DFT results

NaTl2CrCl6 in P-3m1, (10-10) surface, 11.9 Å film / HSE12s / net spin moment: 0.3 Bohr magnetons per atom
LaPt2Zn4 in P42/mnm, (001) surface, 10.5 Å film / WC / work function Φ: 3.7 eV
BaFe2B2O7 in R32, nitrogen substituting for oxygen (2-fold site), sublattice concentration 1/28 / r2SCAN meta-GGA (remark: not the ground state) / computed largest gap near EF: 1.035 eV / computed energy gap between occupied and unoccupied states: 0.562 eV
TiNbMnRu in F-43m, (110) slab, 8.6 Å thick / HISS (remark: doubtful: a missing or small moment may come from starting with too little spin, or none) / work function Φ: 4.6 eV
chalcopyrite magnesium silicon diphosphide, calcium substituting for magnesium, sublattice concentration 1/10 / PET-MAD-S 1.6 (machine-learned potential) / substitutional energy: -0.4 eV
MoPd9Ag2 in P4/mmm, indium substituting for silver, sublattice concentration 1/4 / vdW-DF-C09 / electronic density of states near the Fermi level (within about 0.4 eV): 0.930 states/eV per atom
In4P3As in P3m1, (11-20) slab, 8.4 Å thick / HSE06 hybrid DFT / E_vac − E_CBM: 3.7 eV
Ga2TeS in C2/m, free-standing 2D crystal, 2-layer stack / HSE06+D3 / ⟨dNN⟩: 2.422 Å / geometric thickness (center to center of the outermost atoms): 13.69 Å / average interlayer spacing: 8.472 Å
Pt3NiCuAl3 in R3, lithium substituting for nickel, sublattice concentration 1/4 / vdW-DF3-opt1 / electronic density of states near the Fermi level (within about 0.4 eV): 0.409 states/eV per atom
Fe2Pt9Au in P4/mmm, Al substituting for Pt (site 3 of 4), 1 in 36 / DFT (PBEsol) / electronic density of states near the Fermi level (within about 0.4 eV): 0.914 states/eV per atom / spin polarisation near the Fermi level: -24.42 % / total magnetic moment per cell: 34.33 μ_B / maximum spin magnetic moment on a single atom: 3.261 μ_B
Sc3MnRu2 in P4/mmm / r2SCAN meta-GGA / electronic density of states near the Fermi level (within about 0.4 eV): 0.533 states/eV per atom / spin polarisation near the Fermi level: -25.97 % / maximum spin magnetic moment on a single atom: 3.619 μ_B
Ag3TeS3F in R3m / HSE06 hybrid DFT / ΔEf: -0.4 eV per atom
Cd3Zn5Te8 in R3m, neutral Te vacancy (site 2 of 8), 48-atom cell / HSE06 hybrid DFT / average outward movement of the atoms coordinating the defect site: -0.041 Å / largest atomic shift in the host crystal: 0.981 Å
Ir3PtAl4 in P4/mmm, (110) slab, 6.2 Å thick / r2SCAN meta-GGA / ⟨dNN⟩: 2.580 Å / slab thickness between the outermost nuclei: 4.337 Å / closest atom–atom distance: 2.541 Å
Sr2TaN3 in C2/c, (001) slab, 12.5 Å thick / HSE06 hybrid DFT / IP: 4.6 eV
Ti2Ta5 in I4/mmm / r2SCAN meta-GGA / cell parameter a: 3.310 Å / unit cell dimension c: 22.75 Å